Relaxed structures from a DFT study of the etch step (*N)(*O)2Si(OH) + H2O(g) + H2O(g) → (*N)(*O)Si(OH)2 + *OH + H2O(g) (H2O breaking the Si-O back bond, with a second H2O as the proton's relay) on amorphous Si2N2O with 1.7 NH2, 3.4 OH and 3.4 NH per nm²

They can include metastable forms, forms that only their symmetry keeps from distorting, and reference structures, such as a clean host or a free molecule. Many lattices were held, and may come from another functional. Learned potentials proposed many of the starting structures, and made any amorphous part.

A slab (23 H, 37 N, 19 O and 35 Si atoms), relaxed in r2SCAN+rVV10 with the first 43 atoms held:
114
Lattice="10.922 0 0 0.0679 10.7905 0 0 0 27.5" pbc="T T F"
H 0.708 9.594 6
H 10.115 7.177 6.79
N 0.896 10.101 6.853
H 7.609 5.787 6.981
H 4.85 7.588 7.139
H 3.106 3.447 7.18
H 0.412 4.178 7.151
H 6.426 8.573 7.28
H 3.903 5.499 7.486
H 7.761 3.693 7.649
O 9.733 1.228 7.785
H 4.053 0.94 7.923
N 7.094 8.241 7.956
Si 10.594 10.637 7.956
N 2.712 3.195 8.079
Si 4.576 6.609 8.206
Si 7.427 6.565 8.23
Si 10.137 7.73 8.165
N 9.49 9.339 8.226
N 7.232 0.273 8.261
Si 1.631 9.395 8.302
H 3.095 9.39 8.338
N 7.762 3.069 8.437
Si 1.142 3.917 8.402
H 6.286 0.528 8.525
Si 8.35 1.501 8.583
N 0.922 7.84 8.628
Si 3.59 1.934 8.909
Si 7.85 9.495 8.861
N 6.018 6.035 9.082
N 8.939 6.819 9.06
N 0.775 10.541 9.269
N 3.588 7.161 9.469
O 0.424 2.97 9.571
N 1.164 5.246 9.554
Si 1.85 6.815 9.665
O 4.874 2.335 9.835
O 2.588 1.441 10.069
Si 8.107 3.356 10.133
N 8.503 1.684 10.305
N 9.365 4.446 10.44
Si 9.002 6.091 10.548
Si 0.161 4.258 10.594
Si 1.458 0.44 10.607
N 7.651 9.656 10.613
Si 6.161 5.464 10.728
N 6.686 3.827 10.955
Si 3.834 7.176 11.188
Si 7.764 0.536 11.252
Si 5.567 2.564 11.291
O 10.338 6.605 11.29
N 2.103 7.255 11.348
O 2.452 10.035 11.269
N 7.522 6.309 11.385
O 4.794 5.887 11.497
N 0.431 1.041 11.883
N 6.264 1.105 11.963
O 4.393 8.373 12.141
Si 1.804 8.78 12.064
N 0.133 9.107 12.063
O 4.603 3.357 12.311
N 0.419 4.018 12.323
Si 7.958 9.214 12.327
Si 10.422 7.642 12.548
N 8.798 10.732 12.533
Si 10.465 10.612 12.672
Si 0.829 2.416 12.868
Si 7.997 6.418 13.026
N 8.823 7.916 12.97
N 2.448 2.228 13.327
N 6.637 9.341 13.431
Si 5.923 0.184 13.452
Si 3.673 3.373 13.607
Si 10.745 5.076 13.707
N 0.362 6.744 13.699
N 2.306 8.682 13.716
Si 3.983 8.978 13.658
N 8.983 5.161 13.754
N 4.31 10.687 13.753
O 3.174 4.82 14.109
O 10.903 2.143 14.267
N 6.859 6.45 14.277
O 10.723 10.461 14.298
Si 3.24 1.125 14.413
O 6.603 1.036 14.686
Si 6.444 8.098 14.714
Si 1.372 7.674 14.773
N 4.355 2.423 14.894
O 6.753 3.751 14.886
Si 7.714 5.065 14.977
N 4.772 8.214 14.95
Si 0.331 0.864 15.226
N 0.6 4.575 15.154
Si 6.003 2.39 15.361
H 4.242 7.468 15.4
N 2.014 0.664 15.513
H 0.329 3.68 15.534
Si 2.24 5.013 15.469
H 10.774 9.089 15.508
N 2.347 6.682 15.778
O 0.494 8.477 15.895
O 7.346 8.505 16.017
H 2.278 10.725 16.192
H 3.377 3.414 16.479
H 7.76 7.753 16.46
N 8.281 5.285 16.561
H 9.552 0.788 16.652
O 10.503 0.938 16.658
O 2.794 4.151 16.725
H 9.266 5.483 16.688
H 2.212 6.922 16.755
O 6.249 2.347 16.976
H 7.927 4.696 17.302
H 6.064 1.52 17.427

A slab (27 H, 37 N, 21 O and 35 Si atoms), relaxed in r2SCAN+rVV10 with the first 43 atoms held:
120
Lattice="10.922 0 0 0.0679 10.7905 0 0 0 27.5" pbc="T T F"
H 0.708 9.594 6
H 10.115 7.177 6.79
N 0.896 10.101 6.853
H 7.609 5.787 6.981
H 4.85 7.588 7.139
H 3.106 3.447 7.18
H 0.412 4.178 7.151
H 6.426 8.573 7.28
H 3.903 5.499 7.486
H 7.761 3.693 7.649
O 9.733 1.228 7.785
H 4.053 0.94 7.923
N 7.094 8.241 7.956
Si 10.594 10.637 7.956
N 2.712 3.195 8.079
Si 4.576 6.609 8.206
Si 7.427 6.565 8.23
Si 10.137 7.73 8.165
N 9.49 9.339 8.226
N 7.232 0.273 8.261
Si 1.631 9.395 8.302
H 3.095 9.39 8.338
N 7.762 3.069 8.437
Si 1.142 3.917 8.402
H 6.286 0.528 8.525
Si 8.35 1.501 8.583
N 0.922 7.84 8.628
Si 3.59 1.934 8.909
Si 7.85 9.495 8.861
N 6.018 6.035 9.082
N 8.939 6.819 9.06
N 0.775 10.541 9.269
N 3.588 7.161 9.469
O 0.424 2.97 9.571
N 1.164 5.246 9.554
Si 1.85 6.815 9.665
O 4.874 2.335 9.835
O 2.588 1.441 10.069
Si 8.107 3.356 10.133
N 8.503 1.684 10.305
N 9.365 4.446 10.44
Si 9.002 6.091 10.548
Si 0.161 4.258 10.594
Si 1.454 0.443 10.608
N 7.657 9.663 10.626
Si 6.159 5.464 10.725
N 6.686 3.83 10.954
Si 3.835 7.179 11.186
Si 7.758 0.546 11.266
Si 5.561 2.572 11.296
O 10.328 6.614 11.3
N 2.103 7.259 11.347
O 2.44 10.036 11.277
N 7.521 6.316 11.366
O 4.794 5.892 11.494
N 0.417 1.043 11.879
N 6.257 1.111 11.971
O 4.405 8.372 12.138
Si 1.792 8.779 12.068
N 0.121 9.111 12.082
O 4.582 3.387 12.286
N 0.424 4.021 12.318
Si 7.947 9.225 12.348
Si 10.406 7.646 12.564
N 8.788 10.744 12.562
Si 10.46 10.62 12.686
Si 0.828 2.415 12.861
Si 7.989 6.409 13.003
N 8.805 7.916 12.988
N 2.446 2.222 13.295
Si 5.907 0.224 13.487
N 6.646 9.354 13.487
Si 3.667 3.37 13.595
Si 10.748 5.084 13.683
N 9.004 5.188 13.726
N 0.371 6.747 13.697
N 2.309 8.674 13.716
Si 3.983 8.977 13.65
N 4.296 10.676 13.736
O 3.146 4.812 14.114
N 6.802 6.371 14.206
O 10.91 2.148 14.267
O 10.74 10.477 14.315
Si 3.256 1.133 14.385
O 6.528 1.095 14.713
Si 6.41 8.017 14.676
N 4.356 2.412 14.845
O 7.07 3.537 14.76
Si 1.38 7.669 14.773
Si 7.724 5.01 14.921
N 4.756 8.192 14.945
N 0.568 4.571 15.148
Si 0.353 0.884 15.244
H 4.21 7.458 15.396
H 7.858 0.211 15.518
N 2.043 0.718 15.522
Si 5.951 2.557 15.512
H 0.28 3.667 15.493
Si 2.202 5.003 15.458
H 10.837 9.133 15.487
N 2.339 6.662 15.794
O 0.506 8.48 15.892
O 7.331 8.261 16.034
H 2.248 0.016 16.226
H 7.758 7.428 16.341
H 7.942 9.724 16.411
O 8.192 10.691 16.419
N 8.23 5.456 16.503
H 2.707 3.186 16.642
H 9.668 0.551 16.711
O 10.562 0.957 16.682
O 5.604 3.78 16.693
O 2.739 4.147 16.75
H 9.227 5.405 16.683
H 4.667 3.999 16.789
H 2.153 6.898 16.765
H 7.116 0.836 16.946
O 6.42 1.607 17.002
H 7.7 5.045 17.262
H 6.442 2.18 17.778

A slab (27 H, 37 N, 21 O and 35 Si atoms), relaxed in r2SCAN+rVV10 with the first 43 atoms held:
120
Lattice="10.922 0 0 0.0679 10.7905 0 0 0 27.5" pbc="T T F"
H 0.708 9.594 6
H 10.115 7.177 6.79
N 0.896 10.101 6.853
H 7.609 5.787 6.981
H 4.85 7.588 7.139
H 3.106 3.447 7.18
H 0.412 4.178 7.151
H 6.426 8.573 7.28
H 3.903 5.499 7.486
H 7.761 3.693 7.649
O 9.733 1.228 7.785
H 4.053 0.94 7.923
N 7.094 8.241 7.956
Si 10.594 10.637 7.956
N 2.712 3.195 8.079
Si 4.576 6.609 8.206
Si 7.427 6.565 8.23
Si 10.137 7.73 8.165
N 9.49 9.339 8.226
N 7.232 0.273 8.261
Si 1.631 9.395 8.302
H 3.095 9.39 8.338
N 7.762 3.069 8.437
Si 1.142 3.917 8.402
H 6.286 0.528 8.525
Si 8.35 1.501 8.583
N 0.922 7.84 8.628
Si 3.59 1.934 8.909
Si 7.85 9.495 8.861
N 6.018 6.035 9.082
N 8.939 6.819 9.06
N 0.775 10.541 9.269
N 3.588 7.161 9.469
O 0.424 2.97 9.571
N 1.164 5.246 9.554
Si 1.85 6.815 9.665
O 4.874 2.335 9.835
O 2.588 1.441 10.069
Si 8.107 3.356 10.133
N 8.503 1.684 10.305
N 9.365 4.446 10.44
Si 9.002 6.091 10.548
Si 0.161 4.258 10.594
Si 1.455 0.442 10.609
N 7.663 9.661 10.617
Si 6.158 5.465 10.725
N 6.685 3.829 10.955
Si 3.832 7.187 11.188
Si 7.766 0.542 11.264
Si 5.558 2.572 11.296
O 10.335 6.607 11.293
N 2.101 7.259 11.347
O 2.444 10.036 11.277
N 7.519 6.314 11.368
O 4.798 5.904 11.5
N 0.431 1.045 11.889
N 6.251 1.103 11.956
O 4.378 8.386 12.147
Si 1.798 8.781 12.072
N 0.126 9.11 12.082
O 4.58 3.398 12.286
N 0.426 4.014 12.321
Si 7.958 9.207 12.325
Si 10.415 7.642 12.555
N 8.796 10.729 12.555
Si 10.47 10.62 12.696
Si 0.849 2.411 12.876
Si 7.982 6.405 13.006
N 8.814 7.905 12.975
N 2.472 2.226 13.329
Si 5.92 0.172 13.442
N 6.626 9.309 13.417
Si 3.675 3.394 13.602
Si 10.73 5.079 13.676
N 8.982 5.171 13.734
N 0.367 6.74 13.693
N 2.3 8.681 13.727
Si 3.972 8.988 13.668
N 4.313 10.692 13.764
O 3.122 4.816 14.144
N 6.817 6.404 14.23
O 10.931 2.147 14.279
O 10.771 10.481 14.319
Si 3.298 1.162 14.439
O 6.64 0.985 14.658
Si 6.417 8.048 14.676
Si 1.363 7.672 14.777
N 4.405 2.469 14.866
O 6.988 3.664 15.009
Si 7.75 5.096 14.991
N 4.76 8.204 14.951
H 7.411 0.58 15.103
N 0.523 4.575 15.15
Si 0.37 0.886 15.265
H 4.231 7.467 15.415
H 0.225 3.677 15.503
Si 2.149 5.009 15.469
H 10.811 9.132 15.502
N 2.07 0.75 15.561
Si 5.735 2.976 15.822
N 2.312 6.663 15.807
O 0.475 8.467 15.894
O 7.343 8.36 16.007
H 2.277 0.078 16.295
H 7.81 7.556 16.327
N 8.351 5.607 16.516
H 9.36 5.597 16.62
H 7.91 9.886 16.565
O 8.142 0.028 16.661
O 10.591 0.955 16.7
H 2.478 3.191 16.739
O 5.301 4.289 16.735
H 9.661 0.617 16.768
O 2.607 4.149 16.794
H 2.114 6.905 16.774
H 7.391 0.56 16.992
O 6.172 1.89 17.007
H 4.356 4.339 16.959
H 7.902 5.24 17.346
H 6.058 2.317 17.863

A slab (27 H, 37 N, 21 O and 35 Si atoms), relaxed in r2SCAN+rVV10 with the first 43 atoms held:
120
Lattice="10.922 0 0 0.0679 10.7905 0 0 0 27.5" pbc="T T F"
H 0.708 9.594 6
H 10.115 7.177 6.79
N 0.896 10.101 6.853
H 7.609 5.787 6.981
H 4.85 7.588 7.139
H 3.106 3.447 7.18
H 0.412 4.178 7.151
H 6.426 8.573 7.28
H 3.903 5.499 7.486
H 7.761 3.693 7.649
O 9.733 1.228 7.785
H 4.053 0.94 7.923
N 7.094 8.241 7.956
Si 10.594 10.637 7.956
N 2.712 3.195 8.079
Si 4.576 6.609 8.206
Si 7.427 6.565 8.23
Si 10.137 7.73 8.165
N 9.49 9.339 8.226
N 7.232 0.273 8.261
Si 1.631 9.395 8.302
H 3.095 9.39 8.338
N 7.762 3.069 8.437
Si 1.142 3.917 8.402
H 6.286 0.528 8.525
Si 8.35 1.501 8.583
N 0.922 7.84 8.628
Si 3.59 1.934 8.909
Si 7.85 9.495 8.861
N 6.018 6.035 9.082
N 8.939 6.819 9.06
N 0.775 10.541 9.269
N 3.588 7.161 9.469
O 0.424 2.97 9.571
N 1.164 5.246 9.554
Si 1.85 6.815 9.665
O 4.874 2.335 9.835
O 2.588 1.441 10.069
Si 8.107 3.356 10.133
N 8.503 1.684 10.305
N 9.365 4.446 10.44
Si 9.002 6.091 10.548
Si 0.161 4.258 10.594
Si 1.456 0.441 10.61
N 7.659 9.652 10.618
Si 6.158 5.463 10.725
N 6.686 3.827 10.955
Si 3.831 7.177 11.191
Si 7.77 0.533 11.251
Si 5.564 2.565 11.289
O 10.33 6.615 11.293
N 2.1 7.259 11.347
O 2.444 10.028 11.267
N 7.52 6.308 11.377
O 4.791 5.886 11.495
N 0.432 1.041 11.889
N 6.258 1.095 11.939
Si 1.79 8.781 12.068
N 0.12 9.111 12.089
O 4.397 8.364 12.158
O 4.614 3.357 12.323
N 0.42 4.02 12.322
Si 7.964 9.214 12.333
N 8.794 10.735 12.545
Si 10.414 7.64 12.562
Si 10.466 10.625 12.7
Si 0.837 2.416 12.877
Si 7.989 6.405 13.015
N 8.812 7.907 12.984
N 2.456 2.226 13.331
Si 5.901 0.187 13.419
N 6.642 9.344 13.448
Si 3.671 3.374 13.612
Si 10.748 5.069 13.71
N 0.362 6.736 13.697
N 2.295 8.684 13.718
Si 3.962 8.999 13.657
N 4.298 10.702 13.731
N 8.974 5.159 13.762
O 3.172 4.823 14.114
N 6.816 6.424 14.235
O 10.886 2.159 14.256
O 10.713 10.492 14.328
Si 3.24 1.133 14.459
O 6.612 1.067 14.625
Si 6.42 8.063 14.683
Si 1.359 7.678 14.78
N 4.355 2.442 14.909
O 6.77 3.744 14.965
Si 7.702 5.075 14.979
N 4.76 8.248 14.97
N 0.599 4.578 15.162
Si 0.317 0.908 15.267
Si 5.982 2.379 15.391
H 4.218 7.497 15.406
N 1.994 0.723 15.532
Si 2.24 5.021 15.477
H 10.814 9.152 15.471
H 0.331 3.686 15.55
H 7.757 0.304 15.796
N 2.345 6.693 15.78
O 0.451 8.469 15.876
O 7.312 8.355 16.044
H 2.268 0.202 16.36
H 7.728 7.545 16.397
H 4.729 9.758 16.439
H 3.31 3.392 16.54
N 8.271 5.449 16.545
H 9.275 5.551 16.642
O 8.037 0.079 16.706
O 10.512 1.017 16.686
O 2.797 4.188 16.748
H 7.924 9.908 16.736
H 9.602 0.642 16.777
H 2.221 6.939 16.758
O 4.35 10.547 16.863
O 6.163 2.137 16.991
H 5.012 0.271 17.228
H 6.874 1.51 17.222
H 7.894 4.945 17.337

A slab (27 H, 37 N, 21 O and 35 Si atoms), relaxed in r2SCAN+rVV10 with the first 43 atoms held:
120
Lattice="10.922 0 0 0.0679 10.7905 0 0 0 27.5" pbc="T T F"
H 0.708 9.594 6
H 10.115 7.177 6.79
N 0.896 10.101 6.853
H 7.609 5.787 6.981
H 4.85 7.588 7.139
H 3.106 3.447 7.18
H 0.412 4.178 7.151
H 6.426 8.573 7.28
H 3.903 5.499 7.486
H 7.761 3.693 7.649
O 9.733 1.228 7.785
H 4.053 0.94 7.923
N 7.094 8.241 7.956
Si 10.594 10.637 7.956
N 2.712 3.195 8.079
Si 4.576 6.609 8.206
Si 7.427 6.565 8.23
Si 10.137 7.73 8.165
N 9.49 9.339 8.226
N 7.232 0.273 8.261
Si 1.631 9.395 8.302
H 3.095 9.39 8.338
N 7.762 3.069 8.437
Si 1.142 3.917 8.402
H 6.286 0.528 8.525
Si 8.35 1.501 8.583
N 0.922 7.84 8.628
Si 3.59 1.934 8.909
Si 7.85 9.495 8.861
N 6.018 6.035 9.082
N 8.939 6.819 9.06
N 0.775 10.541 9.269
N 3.588 7.161 9.469
O 0.424 2.97 9.571
N 1.164 5.246 9.554
Si 1.85 6.815 9.665
O 4.874 2.335 9.835
O 2.588 1.441 10.069
Si 8.107 3.356 10.133
N 8.503 1.684 10.305
N 9.365 4.446 10.44
Si 9.002 6.091 10.548
Si 0.161 4.258 10.594
Si 1.452 0.444 10.61
N 7.654 9.66 10.622
Si 6.158 5.463 10.724
N 6.687 3.828 10.956
Si 3.833 7.181 11.191
Si 7.768 0.54 11.261
Si 5.563 2.569 11.29
O 10.331 6.614 11.293
N 2.102 7.262 11.347
O 2.443 10.036 11.276
N 7.52 6.311 11.371
O 4.795 5.894 11.496
N 0.418 1.043 11.88
N 6.264 1.111 11.971
Si 1.79 8.783 12.068
N 0.12 9.111 12.082
O 4.401 8.367 12.159
O 4.587 3.377 12.283
N 0.411 4.021 12.323
Si 7.96 9.22 12.338
Si 10.412 7.641 12.56
N 8.794 10.737 12.551
Si 10.466 10.622 12.698
Si 0.818 2.415 12.87
Si 7.986 6.41 13.008
N 8.81 7.91 12.981
N 2.443 2.222 13.296
Si 5.918 0.197 13.46
N 6.646 9.348 13.463
Si 3.653 3.382 13.576
Si 10.741 5.073 13.71
N 0.36 6.739 13.697
N 2.299 8.683 13.717
Si 3.966 8.995 13.659
N 8.972 5.167 13.758
N 4.308 10.695 13.751
O 3.148 4.825 14.088
N 6.803 6.421 14.215
O 10.898 2.152 14.266
O 10.739 10.485 14.319
Si 3.237 1.142 14.41
O 6.604 1.064 14.689
Si 6.42 8.056 14.682
Si 1.362 7.674 14.778
N 4.35 2.441 14.85
O 6.768 3.746 14.915
Si 7.692 5.075 14.963
N 4.758 8.248 14.98
N 0.589 4.579 15.162
Si 0.332 0.896 15.269
Si 5.966 2.412 15.385
H 4.218 7.489 15.406
N 2.026 0.714 15.521
Si 2.234 5.013 15.464
H 10.823 9.149 15.486
H 0.316 3.689 15.552
N 2.347 6.684 15.775
O 0.468 8.47 15.884
H 7.688 0.374 16.045
O 7.324 8.309 16.04
H 2.263 0.168 16.344
H 7.694 7.478 16.402
H 3.363 3.407 16.497
N 8.228 5.438 16.543
H 4.901 9.73 16.465
H 8.136 9.795 16.586
O 10.544 0.98 16.693
O 2.803 4.166 16.719
H 9.23 5.549 16.659
H 9.628 0.6 16.8
H 2.207 6.918 16.754
O 8.201 10.746 16.804
O 6.13 2.36 16.993
O 5.141 10.427 17.104
H 7.849 4.9 17.313
H 5.735 1.566 17.385
H 6.046 10.189 17.354

A slab (27 H, 37 N, 21 O and 35 Si atoms), relaxed in r2SCAN+rVV10 with the first 43 atoms held:
120
Lattice="10.922 0 0 0.0679 10.7905 0 0 0 27.5" pbc="T T F"
H 0.708 9.594 6
H 10.115 7.177 6.79
N 0.896 10.101 6.853
H 7.609 5.787 6.981
H 4.85 7.588 7.139
H 3.106 3.447 7.18
H 0.412 4.178 7.151
H 6.426 8.573 7.28
H 3.903 5.499 7.486
H 7.761 3.693 7.649
O 9.733 1.228 7.785
H 4.053 0.94 7.923
N 7.094 8.241 7.956
Si 10.594 10.637 7.956
N 2.712 3.195 8.079
Si 4.576 6.609 8.206
Si 7.427 6.565 8.23
Si 10.137 7.73 8.165
N 9.49 9.339 8.226
N 7.232 0.273 8.261
Si 1.631 9.395 8.302
H 3.095 9.39 8.338
N 7.762 3.069 8.437
Si 1.142 3.917 8.402
H 6.286 0.528 8.525
Si 8.35 1.501 8.583
N 0.922 7.84 8.628
Si 3.59 1.934 8.909
Si 7.85 9.495 8.861
N 6.018 6.035 9.082
N 8.939 6.819 9.06
N 0.775 10.541 9.269
N 3.588 7.161 9.469
O 0.424 2.97 9.571
N 1.164 5.246 9.554
Si 1.85 6.815 9.665
O 4.874 2.335 9.835
O 2.588 1.441 10.069
Si 8.107 3.356 10.133
N 8.503 1.684 10.305
N 9.365 4.446 10.44
Si 9.002 6.091 10.548
Si 0.161 4.258 10.594
Si 1.455 0.441 10.61
N 7.656 9.661 10.618
Si 6.162 5.466 10.728
N 6.688 3.829 10.954
Si 3.832 7.173 11.189
Si 7.77 0.54 11.259
Si 5.565 2.57 11.287
O 10.332 6.613 11.293
N 2.102 7.257 11.347
O 2.447 10.031 11.269
N 7.522 6.314 11.382
O 4.794 5.887 11.495
N 0.426 1.04 11.885
N 6.263 1.109 11.964
Si 1.793 8.78 12.065
N 0.125 9.11 12.077
O 4.4 8.361 12.152
O 4.584 3.367 12.282
N 0.413 4.019 12.323
Si 7.961 9.218 12.33
N 8.795 10.737 12.548
Si 10.418 7.642 12.559
Si 10.466 10.618 12.694
Si 0.823 2.416 12.873
Si 7.997 6.421 13.022
N 8.818 7.919 12.98
N 2.445 2.225 13.315
Si 5.902 0.175 13.43
N 6.638 9.341 13.439
Si 3.661 3.376 13.581
Si 10.741 5.076 13.713
N 0.361 6.743 13.703
N 2.301 8.676 13.714
Si 3.968 8.985 13.65
N 4.297 10.688 13.732
N 8.977 5.168 13.755
O 3.175 4.825 14.094
O 10.891 2.141 14.265
N 6.825 6.442 14.25
O 10.723 10.471 14.32
Si 3.24 1.133 14.424
O 6.59 1.015 14.685
O 6.791 3.689 14.658
Si 6.441 8.081 14.711
Si 1.367 7.673 14.78
N 4.363 2.432 14.859
Si 7.656 5.047 14.929
N 4.761 8.239 14.973
N 0.61 4.565 15.147
Si 0.332 0.879 15.257
Si 6.004 2.418 15.299
H 4.23 7.463 15.378
N 2.016 0.71 15.52
H 0.353 3.662 15.518
Si 2.247 5.011 15.459
H 10.791 9.101 15.531
N 2.357 6.68 15.774
H 7.672 0.326 15.861
O 0.501 8.472 15.907
O 7.341 8.306 16.043
H 2.293 0.141 16.314
H 4.667 9.623 16.319
H 7.539 9.194 16.404
H 3.343 3.38 16.486
N 7.97 5.157 16.604
O 7.999 0.045 16.745
O 10.529 0.972 16.684
O 2.818 4.161 16.717
H 9.608 0.634 16.764
H 2.199 6.91 16.751
O 4.566 10.476 16.795
O 6.314 2.415 16.906
H 8.044 6.119 16.928
H 8.768 4.638 16.954
H 6.646 3.27 17.222
H 7.442 0.588 17.324
H 4.723 10.283 17.724

A slab (27 H, 37 N, 21 O and 35 Si atoms), relaxed in r2SCAN+rVV10 with the first 43 atoms held:
120
Lattice="10.922 0 0 0.0679 10.7905 0 0 0 27.5" pbc="T T F"
H 0.708 9.594 6
H 10.115 7.177 6.79
N 0.896 10.101 6.853
H 7.609 5.787 6.981
H 4.85 7.588 7.139
H 3.106 3.447 7.18
H 0.412 4.178 7.151
H 6.426 8.573 7.28
H 3.903 5.499 7.486
H 7.761 3.693 7.649
O 9.733 1.228 7.785
H 4.053 0.94 7.923
N 7.094 8.241 7.956
Si 10.594 10.637 7.956
N 2.712 3.195 8.079
Si 4.576 6.609 8.206
Si 7.427 6.565 8.23
Si 10.137 7.73 8.165
N 9.49 9.339 8.226
N 7.232 0.273 8.261
Si 1.631 9.395 8.302
H 3.095 9.39 8.338
N 7.762 3.069 8.437
Si 1.142 3.917 8.402
H 6.286 0.528 8.525
Si 8.35 1.501 8.583
N 0.922 7.84 8.628
Si 3.59 1.934 8.909
Si 7.85 9.495 8.861
N 6.018 6.035 9.082
N 8.939 6.819 9.06
N 0.775 10.541 9.269
N 3.588 7.161 9.469
O 0.424 2.97 9.571
N 1.164 5.246 9.554
Si 1.85 6.815 9.665
O 4.874 2.335 9.835
O 2.588 1.441 10.069
Si 8.107 3.356 10.133
N 8.503 1.684 10.305
N 9.365 4.446 10.44
Si 9.002 6.091 10.548
Si 0.161 4.258 10.594
Si 1.454 0.444 10.609
N 7.655 9.657 10.618
Si 6.16 5.465 10.727
N 6.687 3.828 10.954
Si 3.832 7.182 11.188
Si 7.766 0.539 11.259
Si 5.565 2.567 11.292
O 10.332 6.615 11.29
N 2.1 7.26 11.346
O 2.442 10.035 11.272
N 7.523 6.31 11.378
O 4.796 5.897 11.498
N 0.427 1.044 11.886
N 6.264 1.107 11.969
O 4.389 8.38 12.141
Si 1.794 8.782 12.065
N 0.124 9.112 12.094
O 4.6 3.379 12.296
N 0.418 4.024 12.321
Si 7.961 9.213 12.333
N 8.796 10.732 12.545
Si 10.417 7.639 12.559
Si 10.464 10.626 12.695
Si 0.837 2.422 12.864
Si 7.994 6.408 13.017
N 8.817 7.909 12.984
N 2.458 2.233 13.303
N 6.641 9.334 13.446
Si 5.921 0.187 13.462
Si 3.68 3.38 13.6
Si 10.743 5.067 13.713
N 0.364 6.732 13.697
N 2.297 8.679 13.714
Si 3.967 8.99 13.654
N 4.306 10.689 13.75
N 8.977 5.161 13.766
O 3.167 4.822 14.112
N 6.821 6.424 14.232
O 10.902 2.173 14.255
O 10.725 10.504 14.328
Si 3.246 1.142 14.407
O 6.601 1.018 14.698
Si 6.404 8.059 14.671
Si 1.372 7.663 14.767
N 4.367 2.429 14.872
O 6.759 3.729 14.892
N 4.747 8.209 14.943
Si 7.684 5.056 14.965
N 0.594 4.577 15.167
Si 0.324 0.93 15.259
H 10.917 9.221 15.331
Si 6.003 2.369 15.4
H 4.208 7.465 15.385
N 2.017 0.714 15.506
Si 2.238 5.005 15.476
H 0.31 3.696 15.567
N 2.332 6.679 15.786
O 0.457 8.513 15.832
O 7.283 8.354 16.05
H 2.24 0.12 16.298
H 3.385 3.421 16.527
H 7.572 7.512 16.457
N 8.193 5.398 16.561
O 10.502 1.073 16.665
O 2.799 4.164 16.74
H 9.191 5.522 16.687
H 8.621 9.337 16.73
H 2.228 6.926 16.764
H 9.898 0.345 16.954
O 6.184 2.298 16.997
H 7.829 4.803 17.296
H 10.029 9.078 17.287
H 6.464 9.887 17.311
H 6.28 1.398 17.393
O 9.268 9.672 17.384
O 6.56 10.585 17.976
H 7.468 10.462 18.287

A slab (25 H, 37 N, 20 O and 35 Si atoms), relaxed in r2SCAN+rVV10 with the first 43 atoms held:
117
Lattice="10.922 0 0 0.0679 10.7905 0 0 0 27.5" pbc="T T F"
H 0.708 9.594 6
H 10.115 7.177 6.79
N 0.896 10.101 6.853
H 7.609 5.787 6.981
H 4.85 7.588 7.139
H 3.106 3.447 7.18
H 0.412 4.178 7.151
H 6.426 8.573 7.28
H 3.903 5.499 7.486
H 7.761 3.693 7.649
O 9.733 1.228 7.785
H 4.053 0.94 7.923
N 7.094 8.241 7.956
Si 10.594 10.637 7.956
N 2.712 3.195 8.079
Si 4.576 6.609 8.206
Si 7.427 6.565 8.23
Si 10.137 7.73 8.165
N 9.49 9.339 8.226
N 7.232 0.273 8.261
Si 1.631 9.395 8.302
H 3.095 9.39 8.338
N 7.762 3.069 8.437
Si 1.142 3.917 8.402
H 6.286 0.528 8.525
Si 8.35 1.501 8.583
N 0.922 7.84 8.628
Si 3.59 1.934 8.909
Si 7.85 9.495 8.861
N 6.018 6.035 9.082
N 8.939 6.819 9.06
N 0.775 10.541 9.269
N 3.588 7.161 9.469
O 0.424 2.97 9.571
N 1.164 5.246 9.554
Si 1.85 6.815 9.665
O 4.874 2.335 9.835
O 2.588 1.441 10.069
Si 8.107 3.356 10.133
N 8.503 1.684 10.305
N 9.365 4.446 10.44
Si 9.002 6.091 10.548
Si 0.161 4.258 10.594
Si 1.464 0.435 10.604
N 7.646 9.652 10.603
Si 6.156 5.449 10.727
N 6.68 3.817 10.952
Si 7.765 0.53 11.24
Si 3.835 7.154 11.181
O 2.468 10.027 11.244
Si 5.567 2.551 11.308
O 10.351 6.599 11.273
N 2.108 7.251 11.344
N 7.516 6.284 11.414
O 4.777 5.847 11.491
N 0.441 1.035 11.883
N 6.28 1.098 11.959
O 4.419 8.348 12.112
Si 1.819 8.783 12.051
N 0.151 9.113 12.052
N 0.449 4.016 12.307
Si 7.964 9.217 12.314
O 4.687 3.28 12.448
Si 10.446 7.641 12.527
N 8.801 10.734 12.511
Si 10.462 10.609 12.656
Si 0.843 2.41 12.867
N 8.846 7.923 12.928
Si 8.018 6.418 13.045
N 2.451 2.206 13.333
Si 5.906 0.197 13.436
N 6.642 9.358 13.411
Si 4.009 8.97 13.619
Si 3.726 3.274 13.732
Si 10.853 5.095 13.671
N 0.438 6.756 13.655
N 2.332 8.694 13.697
N 4.282 10.677 13.682
N 9.106 5.256 13.779
O 10.868 2.144 14.242
O 3.299 4.753 14.215
O 10.655 10.456 14.294
Si 3.149 1.038 14.423
N 7.06 6.583 14.448
O 6.534 1 14.733
Si 1.416 7.678 14.748
Si 6.475 8.203 14.757
N 4.794 8.197 14.902
N 4.233 2.276 15.049
N 0.69 4.566 15.112
Si 0.248 0.868 15.225
H 7.932 3.463 15.279
Si 8.269 5.614 15.28
H 4.272 7.469 15.385
H 10.858 9.158 15.374
N 1.909 0.606 15.506
H 0.387 3.686 15.502
Si 2.304 5.014 15.515
N 2.376 6.696 15.77
O 0.451 8.459 15.821
Si 5.511 1.532 15.912
O 7.785 4.18 15.912
O 7.198 8.77 16.111
H 2.16 0.042 16.311
H 9.737 7.151 16.301
N 8.989 6.5 16.546
O 10.405 0.974 16.642
H 7.778 8.124 16.557
O 4.799 0.265 16.663
H 9.454 0.83 16.662
H 3.315 3.422 16.656
H 2.297 6.969 16.745
H 5.385 10.244 16.739
H 6.7 3.219 16.829
O 2.795 4.22 16.837
O 6.232 2.398 17.054
H 9.275 5.969 17.358
